Computed values

When MoSSe (space group P-3m1, trigonal) is calculated with vdW-DF-cx (remark: doubtful: it includes the strain energy of another functional's geometry), the energy relative to the P3m1 order is 2.289 meV/atom.
When ordered WS1.5Se0.5 (space group P-3m1, trigonal) is calculated with GFN1-xTB (tight binding), the energy relative to the P3m1 order is 4.252 meV/atom.
We ran rev-vdW-DF2 on WSSe (space group P-3m1, trigonal) (P-3m1-ordered, unlike-pair fraction 10%) and found that its energy relative to the P3m1 order is -0.207 meV/atom.